* cubic diamond (C), $\mathrm{N_{C}}$-$\mathrm{S_{C}}$ pair, lowest formation energy configuration for each q: HSE06 hybrid DFT formation energy change ΔE$_{form}$ at the VBM for defect charge +2 and a -1.5% hydrostatic change in cell volume 384 meV, formation energy change ΔE$_{form}$ at the VBM for defect charge +2 and a +1.5% hydrostatic change in cell volume -376 meV, ΔE$_{f}$ at -2% biaxial strain in the (001) plane, lowest-energy defect orientation, q = +2, E$_{F}$ = E$_{VBM}$ 1168 meV, ΔE$_{f}$ at +2% biaxial strain in the (001) plane, lowest-energy defect orientation, q = +2, E$_{F}$ = E$_{VBM}$ -395 meV, change in defect formation energy at -1% strain under uniaxial stress along [110] for charge state +2, most favorable orientation, Fermi level at the VBM 263 meV, change in defect formation energy at +1% strain under uniaxial stress along [110] for charge state +2, most favorable orientation, Fermi level at the VBM -163 meV
* GaN, $\mathrm{Sc_{Ga}}$-$\mathrm{H_{i}}$ pair, lowest formation energy configuration for each q: HSE06 hybrid DFT (remark: not checked against measurements) formation energy change ΔE$_{form}$ at the VBM for defect charge +1 and a -1.5% hydrostatic change in cell volume 159 meV, formation energy change ΔE$_{form}$ at the VBM for defect charge +1 and a +1.5% hydrostatic change in cell volume -156 meV, E$_{form}$(ε$_{biax}$ = -2%) − E$_{form}$(ε$_{biax}$ = 0), (001) plane, q = +1, E$_{F}$ = E$_{V}$ 407 meV, E$_{form}$(ε$_{biax}$ = +2%) − E$_{form}$(ε$_{biax}$ = 0), (001) plane, q = +1, E$_{F}$ = E$_{V}$ -282 meV, change in defect formation energy at -1% strain under uniaxial stress along [100] for charge state +1, most favorable orientation, Fermi level at the VBM 97 meV, change in defect formation energy at +1% strain under uniaxial stress along [100] for charge state +1, most favorable orientation, Fermi level at the VBM -54 meV
* monoclinic ZrO$_{2}$, $\mathrm{Ta_{Zr}}$-$\mathrm{H_{i}}$ pair, lowest formation energy configuration for each q: HSE06 hybrid DFT (remark: the supercell may bias an open shell's anisotropy; not checked against measurements) formation energy change ΔE$_{form}$ at the VBM for defect charge -1 and a -1.5% hydrostatic change in cell volume 6 meV, formation energy change ΔE$_{form}$ at the VBM for defect charge -1 and a +1.5% hydrostatic change in cell volume 20 meV, E$_{form}$(ε$_{biax}$ = -2%) − E$_{form}$(ε$_{biax}$ = 0), (001) plane, q = -1, E$_{F}$ = E$_{V}$ 242 meV, E$_{form}$(ε$_{biax}$ = +2%) − E$_{form}$(ε$_{biax}$ = 0), (001) plane, q = -1, E$_{F}$ = E$_{V}$ -161 meV, ΔE^f (q = -1, E$_{F}$ = E$_{v}$, σ ∥ [100], ε = -1%) 51 meV, ΔE^f (q = -1, E$_{F}$ = E$_{v}$, σ ∥ [100], ε = +1%) -53 meV
* m-HfO$_{2}$, $\mathrm{In_{Hf}}$-$\mathrm{Nb_{Hf}}$ pair, lowest formation energy configuration for each q: HSE06 hybrid DFT (remark: not checked against measurements) change in defect formation energy at -1.5% volumetric strain under hydrostatic deformation, charge state 0 -13 meV, change in defect formation energy at +1.5% volumetric strain under hydrostatic deformation, charge state 0 9 meV, change in defect formation energy at -2% biaxial strain in the (001) plane for charge state 0 -115 meV, change in defect formation energy at +2% biaxial strain in the (001) plane for charge state 0 58 meV, change in defect formation energy at -1% strain under uniaxial stress along [100], charge state 0 -13 meV, change in defect formation energy at +1% strain under uniaxial stress along [100], charge state 0 11 meV
* β-Ga2O3 [C2/m], Be on Ga's site next to Ti on Ga's site, in its lowest form at each charge: HSE06 hybrid DFT (remark: the supercell may bias an open shell's anisotropy; not checked against measurements) formation energy change ΔE$_{form}$ at the VBM for defect charge +1 and a -1.5% hydrostatic change in cell volume -97 meV, formation energy change ΔE$_{form}$ at the VBM for defect charge +1 and a +1.5% hydrostatic change in cell volume 90 meV, E$_{form}$(ε$_{biax}$ = -2%) − E$_{form}$(ε$_{biax}$ = 0), (001) plane, q = +1, E$_{F}$ = E$_{V}$ -263 meV, E$_{form}$(ε$_{biax}$ = +2%) − E$_{form}$(ε$_{biax}$ = 0), (001) plane, q = +1, E$_{F}$ = E$_{V}$ 337 meV, ΔE^f (q = +1, E$_{F}$ = E$_{v}$, σ ∥ [100], ε = -1%) -37 meV, ΔE^f (q = +1, E$_{F}$ = E$_{v}$, σ ∥ [100], ε = +1%) 40 meV
* ordered Hf$_{0.5}$Zr$_{0.5}$O$_{2}$ [Pc], $\mathrm{La_{Hf}}$-$\mathrm{N_{O}}$ pair, ordered alloy, lowest-energy configuration for each charge state: HSE06 hybrid DFT (remark: not checked against measurements) change in defect formation energy at -1.5% volumetric strain under hydrostatic deformation, charge state 0 295 meV, change in defect formation energy at +1.5% volumetric strain under hydrostatic deformation, charge state 0 -285 meV, change in defect formation energy at -2% biaxial strain in the (001) plane for charge state 0 359 meV, change in defect formation energy at +2% biaxial strain in the (001) plane for charge state 0 -350 meV, change in defect formation energy at -1% strain under uniaxial stress along [100], charge state 0 92 meV, change in defect formation energy at +1% strain under uniaxial stress along [100], charge state 0 -87 meV
* zinc-blende GaAs [F-43m], Bi on Ga's site, in its lowest form at each charge: HSE06 hybrid DFT formation energy change ΔE$_{form}$ at the VBM for defect charge +1 and a -1.5% hydrostatic change in cell volume 148 meV, formation energy change ΔE$_{form}$ at the VBM for defect charge +1 and a +1.5% hydrostatic change in cell volume -142 meV, E$_{form}$(ε$_{biax}$ = -2%) − E$_{form}$(ε$_{biax}$ = 0), (001) plane, q = +1, E$_{F}$ = E$_{V}$ 300 meV, E$_{form}$(ε$_{biax}$ = +2%) − E$_{form}$(ε$_{biax}$ = 0), (001) plane, q = +1, E$_{F}$ = E$_{V}$ -88 meV, ΔE^f (q = +1, E$_{F}$ = E$_{v}$, σ ∥ [110], ε = -1%) 111 meV, ΔE^f (q = +1, E$_{F}$ = E$_{v}$, σ ∥ [110], ε = +1%) -24 meV
* CdTe, $\mathrm{Ti_{Cd}}$, lowest formation energy configuration for each q: HSE06 hybrid DFT (remark: not checked against measurements) change in defect formation energy at -1.5% volumetric strain under hydrostatic deformation, charge state 0 -5 meV, change in defect formation energy at +1.5% volumetric strain under hydrostatic deformation, charge state 0 4 meV, change in defect formation energy at -2% biaxial strain in the (001) plane, most favorable orientation, charge state 0 -8 meV, change in defect formation energy at +2% biaxial strain in the (001) plane, most favorable orientation, charge state 0 1 meV, formation energy at -1% strain under [110] uniaxial stress relative to the unstrained crystal, charge state 0, energetically most favourable orientation -2 meV, formation energy at +1% strain under [110] uniaxial stress relative to the unstrained crystal, charge state 0, energetically most favourable orientation 1 meV
* β-Si$_{3}$N$_{4}$, $\mathrm{Fe_{i}}$, lowest formation energy configuration for each q: HSE06 hybrid DFT (remark: the supercell may bias an open shell's anisotropy; not checked against measurements) change in defect formation energy at -1.5% volumetric strain under hydrostatic deformation, charge state 0 33 meV, change in defect formation energy at +1.5% volumetric strain under hydrostatic deformation, charge state 0 -31 meV, change in defect formation energy at -2% biaxial strain in the (001) plane for charge state 0 -78 meV, change in defect formation energy at +2% biaxial strain in the (001) plane for charge state 0 54 meV, formation energy at -1% strain under [100] uniaxial stress relative to the unstrained crystal, charge state 0, energetically most favourable orientation -14 meV, formation energy at +1% strain under [100] uniaxial stress relative to the unstrained crystal, charge state 0, energetically most favourable orientation 6 meV
* θ-Al$_{2}$O$_{3}$, $\mathrm{Mg_{Al}}$-$\mathrm{Si_{Al}}$ pair, lowest formation energy configuration for each q: HSE06 hybrid DFT (remark: the pair may not be bound; not checked against measurements) formation energy change ΔE$_{form}$ at the VBM for defect charge -2 and a -1.5% hydrostatic change in cell volume 187 meV, formation energy change ΔE$_{form}$ at the VBM for defect charge -2 and a +1.5% hydrostatic change in cell volume -192 meV, E$_{form}$(ε$_{biax}$ = -2%) − E$_{form}$(ε$_{biax}$ = 0), (001) plane, q = -2, E$_{F}$ = E$_{V}$ 174 meV, ΔE^f (q = -2, E$_{F}$ = E$_{v}$, σ ∥ [100], ε = -1%) 75 meV, ΔE^f (q = -2, E$_{F}$ = E$_{v}$, σ ∥ [100], ε = +1%) -78 meV
* AlN, $\mathrm{Y_{Al}}$-$\mathrm{N_{i}}$ pair, lowest formation energy configuration for each q: HSE06 hybrid DFT (remark: not checked against measurements) formation energy change ΔE$_{form}$ at the VBM for defect charge +1 and a -1.5% hydrostatic change in cell volume 452 meV, formation energy change ΔE$_{form}$ at the VBM for defect charge +1 and a +1.5% hydrostatic change in cell volume -446 meV, E$_{form}$(ε$_{biax}$ = -2%) − E$_{form}$(ε$_{biax}$ = 0), (001) plane, q = +1, E$_{F}$ = E$_{V}$ 1048 meV, E$_{form}$(ε$_{biax}$ = +2%) − E$_{form}$(ε$_{biax}$ = 0), (001) plane, q = +1, E$_{F}$ = E$_{V}$ -1010 meV, change in defect formation energy at -1% strain under uniaxial stress along [100] for charge state +1, most favorable orientation, Fermi level at the VBM 110 meV, change in defect formation energy at +1% strain under uniaxial stress along [100] for charge state +1, most favorable orientation, Fermi level at the VBM -224 meV
* wurtzite ZnO [P63mc], N on O's site next to interstitial Zn, in its lowest form at each charge: HSE06 hybrid DFT (remark: not checked against measurements) formation energy change ΔE$_{form}$ at the VBM for defect charge +2 and a -1.5% hydrostatic change in cell volume 229 meV, formation energy change ΔE$_{form}$ at the VBM for defect charge +2 and a +1.5% hydrostatic change in cell volume -234 meV, E$_{form}$(ε$_{biax}$ = -2%) − E$_{form}$(ε$_{biax}$ = 0), (001) plane, q = +2, E$_{F}$ = E$_{V}$ 390 meV, E$_{form}$(ε$_{biax}$ = +2%) − E$_{form}$(ε$_{biax}$ = 0), (001) plane, q = +2, E$_{F}$ = E$_{V}$ -437 meV, change in defect formation energy at -1% strain under uniaxial stress along [100] for charge state +2, most favorable orientation, Fermi level at the VBM 81 meV, change in defect formation energy at +1% strain under uniaxial stress along [100] for charge state +2, most favorable orientation, Fermi level at the VBM -43 meV